Computed values

- Sn2CdHgSe4 [Pm]: HSE06+D3 density 5.836 g/cm3, mean nearest-neighbour distance 2.657 Å, average nearest-neighbor distance around Hg (CN = 4) 2.650 Å, average nearest-neighbor distance around Cd (CN = 4) 2.656 Å
- Ba2SiSe2S3 [Cm]: PBEsol density 4.219 g/cm3, mean nearest-neighbour distance 2.425 Å, unit-cell parameter a 8.570 Å, b 10.16 Å, cell length c 6.263 Å, β angle of the conventional unit cell 126.5 °
- orthorhombic Hf3ZrTi4Al6 [Imm2]: r2SCAN density 6.590 g/cm3, mean nearest-neighbour distance 2.672 Å, unit-cell parameter a 5.250 Å, b 10.34 Å, cell length c 9.096 Å, average nearest-neighbor distance around Hf (CN = 15) 3.109 Å
- monoclinic CsRbH2Br3Cl [C2]: HSE06 density 3.095 g/cm3, mean nearest-neighbour distance 2.138 Å, unit-cell parameter a 9.106 Å, b 10.84 Å, cell length c 6.993 Å, β angle of the conventional unit cell 129.6 °
- tetragonal Sr4InAu3N4 [I4mm]: r2SCAN density 8.020 g/cm3, mean nearest-neighbour distance 2.242 Å, unit-cell parameter a 5.319 Å, cell length c 16.28 Å, mean nearest-neighbor distance d_NN(In) 2.070 Å, mean nearest-neighbor distance d_NN(Au) 2.072 Å
- hexagonal BaAu3Ga2 [P6/mmm]: r2SCAN density 11.04 g/cm3, mean nearest-neighbour distance 2.811 Å
- LaY3Ni4O10 [Pm]: HSE06 density 6.263 g/cm3, mean nearest-neighbour distance 1.994 Å, unit-cell parameter a 6.332 Å, b 5.284 Å, cell length c 6.342 Å, β angle of the conventional unit cell 90.44 °
- triclinic Rb2InBiBrCl5 [P1]: HSE06 density 3.366 g/cm3, mean nearest-neighbour distance 2.888 Å, unit-cell parameter a 8.087 Å, b 7.879 Å, cell length c 8.134 Å, mean nearest-neighbor distance d_NN(Cl) 2.718 Å
- tetragonal Sr2AgSbO6 [I4/m]: r2SCAN density 6.189 g/cm3, mean nearest-neighbour distance 2.116 Å, unit-cell parameter a 5.466 Å, cell length c 8.995 Å, average nearest-neighbor distance around Sr (CN = 8) 2.696 Å
- tetragonal Ir2RhPt12 [I4/m]: r2SCAN density 20.76 g/cm3, mean nearest-neighbour distance 2.756 Å, unit-cell parameter a 6.207 Å, cell length c 11.74 Å, average nearest-neighbor distance around Rh (CN = 12) 2.772 Å, average nearest-neighbor distance around Ir (CN = 12) 2.767 Å
- monoclinic Y2Ni6Al3Tl [C2/m]: r2SCAN density 7.311 g/cm3, mean nearest-neighbour distance 2.514 Å, unit-cell parameter a 9.923 Å, b 8.161 Å, cell length c 5.298 Å, β angle of the conventional unit cell 120.3 °
- monoclinic Ru3OsTe4Se4 [C2/m]: r2SCAN density 8.683 g/cm3, mean nearest-neighbour distance 2.540 Å, unit-cell parameter a 10.32 Å, b 7.861 Å, cell length c 7.876 Å, β angle of the conventional unit cell 127.8 °
- Sr3PtAl2InSn2 [Amm2]: r2SCAN density 6.113 g/cm3, mean nearest-neighbour distance 2.968 Å, unit-cell parameter a 4.646 Å, b 13.06 Å, cell length c 7.735 Å, average nearest-neighbor distance around In (CN = 6) 3.014 Å
- orthorhombic Ca8BiAs3O2 [Amm2]: r2SCAN density 3.918 g/cm3, mean nearest-neighbour distance 2.619 Å, unit-cell parameter a 6.491 Å, b 6.490 Å, cell length c 15.83 Å, average nearest-neighbor distance around Bi (CN = 9) 3.262 Å
- cubic Mn3FeIr12 [Im-3m]: PBEsol density 19.52 g/cm3, mean nearest-neighbour distance 2.665 Å, unit-cell parameter a 7.548 Å, average nearest-neighbor distance around Mn (CN = 12) 2.667 Å, average nearest-neighbor distance around Fe (CN = 12) 2.673 Å
- monoclinic Ti2NbTe6 [C2/m]: r2SCAN+D3(BJ) density 6.348 g/cm3, mean nearest-neighbour distance 2.764 Å, unit-cell parameter a 17.51 Å, b 3.727 Å, cell length c 8.155 Å, β angle of the conventional unit cell 110.2 °
- orthorhombic FeRuZn6 [Cmcm]: PBEsol (remark: not the ground state) density 8.761 g/cm3, mean nearest-neighbour distance 2.595 Å, unit-cell parameter a 5.215 Å, b 15.34 Å, cell length c 5.207 Å, average nearest-neighbor distance around Ru (CN = 12) 2.644 Å
- Ca4GeTe3S2 [P1]: HSE06 density 3.960 g/cm3, mean nearest-neighbour distance 2.827 Å, unit-cell parameter a 6.204 Å, b 7.379 Å, cell length c 7.458 Å, mean nearest-neighbor distance d_NN(S) 2.633 Å
- SiGeS2 [C2]: HSE06+D3 density 2.684 g/cm3, mean nearest-neighbour distance 2.186 Å, average nearest-neighbor distance around Si (CN = 4) 2.285 Å, average nearest-neighbor distance around Ge (CN = 4) 2.317 Å
- monoclinic Ir2P3N [P21]: HSE06 density 9.963 g/cm3, mean nearest-neighbour distance 2.031 Å, unit-cell parameter a 5.507 Å, b 5.611 Å, cell length c 5.651 Å, β angle of the conventional unit cell 110.3 °
- tetragonal Nb8SeS3 [I4mm]: r2SCAN+D3(BJ) density 7.297 g/cm3, mean nearest-neighbour distance 2.592 Å, unit-cell parameter a 4.724 Å, cell length c 18.73 Å, average nearest-neighbor distance around Se (CN = 5) 2.683 Å, average nearest-neighbor distance around S (CN = 5) 2.553 Å
- monoclinic Na3LiPtO4 [Cm]: r2SCAN density 4.899 g/cm3, mean nearest-neighbour distance 2.029 Å, unit-cell parameter a 9.840 Å, b 4.519 Å, cell length c 7.032 Å, β angle of the conventional unit cell 133.4 °
- Fe3NiGa12 [Amm2]: PBEsol density 7.162 g/cm3, mean nearest-neighbour distance 2.348 Å, unit-cell parameter a 6.426 Å, b 8.762 Å, cell length c 8.754 Å, average nearest-neighbor distance around Ni (CN = 9) 2.465 Å
- hexagonal Sc3Zr3MnBi2 [P-62m]: r2SCAN density 6.915 g/cm3, mean nearest-neighbour distance 2.897 Å, unit-cell parameter a 7.785 Å, cell length c 4.033 Å, average nearest-neighbor distance around Bi (CN = 9) 3.118 Å
- orthorhombic Cu4InGaAl2S8 [Amm2]: HSE06 density 4.025 g/cm3, mean nearest-neighbour distance 2.294 Å, unit-cell parameter a 7.544 Å, b 7.538 Å, cell length c 10.87 Å, average nearest-neighbor distance around In (CN = 4) 2.459 Å
- orthorhombic TaNbW6S12Se4 [Imm2]: r2SCAN+D3(BJ) density 7.607 g/cm3, mean nearest-neighbour distance 2.451 Å, unit-cell parameter a 3.231 Å, b 50.13 Å, cell length c 5.599 Å, average nearest-neighbor distance around Nb (CN = 6) 2.556 Å
- monoclinic Mg2Cd4S5Te [Cm]: HSE06 density 4.162 g/cm3, mean nearest-neighbour distance 2.519 Å, unit-cell parameter a 21.74 Å, b 4.201 Å, cell length c 7.285 Å, β angle of the conventional unit cell 109.5 °
- monoclinic In6NSb2PAs2 [Cm]: r2SCAN density 5.685 g/cm3, mean nearest-neighbour distance 2.508 Å, unit-cell parameter a 15.95 Å, b 4.242 Å, cell length c 10.12 Å, β angle of the conventional unit cell 105.8 °
- orthorhombic Na2PdCrF7 [Imma]: PBEsol density 3.879 g/cm3, mean nearest-neighbour distance 2.031 Å, unit-cell parameter a 7.256 Å, b 10.42 Å, cell length c 7.640 Å, average nearest-neighbor distance around Pd (CN = 6) 2.148 Å
- monoclinic La5NO2SeS3 [Cm]: r2SCAN density 5.594 g/cm3, mean nearest-neighbour distance 2.579 Å, unit-cell parameter a 15.81 Å, b 4.106 Å, cell length c 17.08 Å, β angle of the conventional unit cell 101.2 °
- monoclinic Sn3Ge3S4Te2 [Cm]: PBEsol density 5.585 g/cm3, mean nearest-neighbour distance 2.648 Å, unit-cell parameter a 17.69 Å, b 4.025 Å, cell length c 8.129 Å, β angle of the conventional unit cell 100.4 °
- monoclinic Zn3CdHg6S4Te6 [Pm]: r2SCAN density 6.782 g/cm3, mean nearest-neighbour distance 2.584 Å, unit-cell parameter a 7.563 Å, b 4.351 Å, cell length c 18.08 Å, β angle of the conventional unit cell 98.09 °